Simulation summary

Calculations on Zr3NiSi4 in Pm, no. 6 with DFT (PBE) yield a volume of 16.8 Å³/atom.

Calculations on MnFe3Ni12 in P4/mmm, no. 123 (+1.6% biaxial strain in the (001) plane) with DFT (PBEsol) yield a strain normal to the (001) plane of -1.803 %.

With DFT (PBE), we obtain for Ti2CoCu in P4/mmm, no. 123 (+2% biaxial strain in the (100) plane) a net moment of 0.10 μB/atom.

With DFT (PBEsol), we obtain for willemite-II Si3N4 an energy relative to the P31c structure of 81.42 meV/atom.

With SevenNet-l3i5 (machine-learned potential), we obtain for ZnSnO3 in C2/m, no. 12 a shear modulus (Hill average) of 30.65 GPa, a Young's modulus (Hill average) of 80.57 GPa, a Poisson's ratio (Hill average) of 0.314, a longitudinal speed of sound in a polycrystal of 4.579 km/s, a transverse speed of sound in a polycrystal of 2.384 km/s and an elastic Debye temperature of 327.3 K.

Calculations on K2AgSb in Cmcm, no. 63 with PET-OMAD-S (machine-learned potential) (remark: without LO-TO splitting) yield a top optical phonon of 192 cm-1.

With DFT-LDA, we obtain for Al3PAs2 in P3m1, no. 156 a mean electron mass of 0.32 m_e.

With DFT (PBE), we obtain for PtNiAgCu5 in Pmm2, no. 25 (+1.5% uniaxial strain along [001]) a volume of 13.0 Å³/atom.